Crystal  Case  Functional  Remark  Result
amorphous Ga-Zn oxide (Ga:Zn = 1:1)  Ga atom (neighbours O at 1.82, 1.91 and 1.99 Å; nearest metal Zn at 2.81 Å; 2.94 Å from the defect) with the most spin in its sphere at an O vacancy holding one H (charge 0; as H on metal; the missing O was bonded to 2 Ga and 1 Zn; nearest metals Ga at 1.8 Å, Zn at 2.0 Å, Ga at 2.9 Å, Zn at 3.0 Å and Zn at 3.1 Å)  HSE06 on r2SCAN geometries  a learned potential made the glass; this form is never the stable one in HSE06  l = 0 component of the spin population in the atom's PAW augmentation sphere 0.124 electrons; p-projected spin density integrated over the atomic PAW sphere 0.111 electrons; d-projected spin population within the atomic PAW sphere 0.010 electrons
In-Ga-Zn oxide (amorphous, 1:1:4 metal atomic ratio)  Zn atom (neighbours O at 1.90, 1.95, 2.02 and 2.41 Å; nearest metal Zn at 2.74 Å; 3.15 Å from the defect) at an O vacancy holding one H (charge 0; as H on metal; the missing O was bonded to 4 Zn; nearest metals Zn at 1.5 Å, Zn at 2.3 Å, Zn at 2.9 Å, Zn at 3.1 Å and Zn at 3.2 Å)  LAK on r2SCAN geometries  a learned potential made the glass; it may ionize in a larger cell; this form is never the stable one in HSE06  l = 0 component of the spin population in the atom's PAW augmentation sphere 0.006 electrons; p-projected spin density integrated over the atomic PAW sphere 0.005 electrons; d-projected spin population within the atomic PAW sphere 0.014 electrons
In-Ga-Zn oxide (amorphous, 1:4:1 metal atomic ratio)  In atom (neighbours O at 2.06, 2.07, 2.10 and 2.13 Å; nearest metal Ga at 3.27 Å; 4.16 Å from the defect) at an O vacancy (charge +1; the missing O was bonded to 1 In, 1 Ga and 1 Zn; nearest metals In at 2.0 Å, Ga at 2.1 Å, Zn at 2.2 Å, Ga at 3.3 Å and Ga at 3.7 Å)  LAK on r2SCAN geometries  a learned potential made the glass; this form is never the stable one in HSE06  l = 0 component of the spin population in the atom's PAW augmentation sphere 0.001 electrons; p-projected spin density integrated over the atomic PAW sphere 0.000 electrons; d-projected spin population within the atomic PAW sphere 0.000 electrons
low-density a-InGaZnO4 model with ρ = 5.24 g·cm⁻³  O atom (neighbours In at 2.12 Å (which has 4 O), In at 2.20 Å (5 O), Ga at 2.21 Å (4 O), In at 2.44 Å (5 O); 3.09 Å from the defect) at an O vacancy (charge +1; the missing O was bonded to 2 Ga and 1 Zn; nearest metals Ga at 1.8 Å, Zn at 2.1 Å, Ga at 2.5 Å, In at 3.4 Å and In at 3.7 Å)  LAK on r2SCAN geometries  a learned potential made the glass; this form is never the stable one in HSE06  l = 0 component of the spin population in the atom's PAW augmentation sphere 0.008 electrons; p-projected spin density integrated over the atomic PAW sphere 0.069 electrons